First-principles data

According to r2SCAN, Nb_Si at a 30° Si-core Shockley partial on the (0001) basal plane of silicon carbide (SiC) (#186) (4H polytype, Burgers vector 1/3⟨1-100⟩, line along ⟨11-20⟩, glide plane (0001), core structure: glide set, with its core atoms paired along the line, one defect per 12.3 Å of line) has a nearest-neighbor distance of Nb at the dislocation core, charge state +1 of 2.03 angstrom, a Loewdin partial charge of the niobium atom at the dislocation core, for overall defect charge +1 of 1.24 e, a distance from the dislocation core center to the most stable site, q = +1 of 2.7 angstrom and an excess Voronoi volume of its most stable site in the clean dislocation core, for charge state +1 of 4.3 %.